Computed values

crystal  symmetry  case  functional  remark  result
AgHg2Ga  R3m  -  optB88-vdW  doubtful: it includes the strain energy of another functional's geometry  formation enthalpy 0.10 eV/atom
MgLaCu2  Fm-3m  +2.4% (111) biaxial strain  PBEsol  without LO-TO splitting  ω_max(Γ) 238 cm⁻¹
Hf2NiAl3  R-3m  -  HSE06  without LO-TO splitting  ω_max(Γ) 483 cm⁻¹
Al2GeS  I-42d  -  r2SCAN  -  hole effective mass (harmonic mean over directions) 0.555 mₑ